Simulation summary

According to the Bethe-Salpeter equation for an X-ray absorption spectrum (on r2SCAN's bands), Ca₃Ga₂P₄ (C2/c) (remark: at one of P's 2 sites) has a BSE absorption cross-section at the first P K-edge peak of 0.25 Mb.
At the the Bethe-Salpeter equation for an X-ray absorption spectrum (on r2SCAN's bands) level, ZnGaPS (R3m) shows a BSE absorption cross-section at the first P K-edge peak of 0.31 Mb.
According to the Bethe-Salpeter equation for an X-ray absorption spectrum (on r2SCAN's bands), P₄Sr₃ (Fdd2) (remark: at one of P's 2 sites) has a BSE absorption cross-section at the first P K-edge peak of 0.29 Mb.
According to the Bethe-Salpeter equation for an X-ray absorption spectrum (on r2SCAN's bands), LaOPZn (P4/nmm) has a BSE absorption cross-section at the first P K-edge peak of 0.23 Mb.
According to the Bethe-Salpeter equation for an X-ray absorption spectrum (on r2SCAN's bands), BBa₃O₃P (P6₃/mmc) has a BSE absorption cross-section at the first P K-edge peak of 0.26 Mb.
At the the Bethe-Salpeter equation for an X-ray absorption spectrum (on r2SCAN's bands) level, LaN₄PZn₂ (I4̄2m) shows a BSE absorption cross-section at the first P K-edge peak of 0.28 Mb.
According to the Bethe-Salpeter equation for an X-ray absorption spectrum (on r2SCAN's bands), CuK₂P (Cmcm) has a BSE absorption cross-section at the first P K-edge peak of 0.22 Mb.
At the the Bethe-Salpeter equation for an X-ray absorption spectrum (on r2SCAN's bands) level, CsNa₂P (Pmmn) shows a BSE absorption cross-section at the first P K-edge peak of 0.22 Mb.
According to the Bethe-Salpeter equation for an X-ray absorption spectrum (on r2SCAN's bands), GeO₈P₂Zn (C2/m) has a BSE absorption cross-section at the first P K-edge peak of 0.86 Mb.
According to the Bethe-Salpeter equation for an X-ray absorption spectrum (on r2SCAN's bands), AgPS₃ (C2/m) has a BSE absorption cross-section at the first P K-edge peak of 0.53 Mb.
At the the Bethe-Salpeter equation for an X-ray absorption spectrum (on r2SCAN's bands) level, PrP3O9·5H2O (P-1) (remark: at one of P's 3 sites) shows a BSE absorption cross-section at the first P K-edge peak of 0.74 Mb.
According to the Bethe-Salpeter equation for an X-ray absorption spectrum (on r2SCAN's bands), ordered MgSiAs₁.₅P₀.₅ (C2) has a BSE absorption cross-section at the first P K-edge peak of 0.24 Mb.